Computed values

Task: estimate the MS0 result for orthorhombic B2NP (Pmn21).
Answer: orientationally averaged effective hole mass (harmonic average) 0.391 m_e

Task: estimate the rev-vdW-DF2 result for trigonal TeP2O6F2 (P-3) (remark: doubtful: two programs disagree under rev-vdW-DF2).
Answer: orientationally averaged effective hole mass (harmonic average) 3.141 m_e

Task: estimate the DFT (PBEsol) result for orthorhombic ZnSnP2 (Fdd2).
Answer: orientationally averaged effective hole mass (harmonic average) 0.145 m_e

Task: estimate the r2SCAN meta-GGA result for InGaSe2Te2 (P1) (remark: doubtful).
Answer: orientationally averaged effective hole mass (harmonic average) 0.398 m_e

Q: What does DFT (PBEsol) give for tetragonal MgCu2SiSe4 (I-42m)?
A: The orientationally averaged effective hole mass (harmonic average) is 0.314 m_e, the modulus of rigidity (Hill average) is 24.06 GPa, the modulus of elasticity (Hill average) is 64.57 GPa, the elastic stiffness constant C11 is 90.61 GPa and the elastic stiffness constant C12 is 61.71 GPa.

Task: estimate the r2SCAN meta-GGA result for orthorhombic ordered In0.2Ga0.8P0.6As0.4 (Imm2).
Answer: orientationally averaged effective hole mass (harmonic average) 0.185 m_e

Task: estimate the DFT (PBEsol) result for tetragonal YBiNb2O8 (I-4).
Answer: orientationally averaged effective hole mass (harmonic average) 1.594 m_e and mixing energy relative to BiNbO4 and YNbO4 in the I41/a structure 4.546 meV per atom

Task: estimate the r²SCAN+rVV10 result for a 2D form of triclinic TlAsS2 (P-1) (1-layer) (remark: doubtful).
Answer: orientationally averaged effective hole mass (harmonic average) 3.515 m_e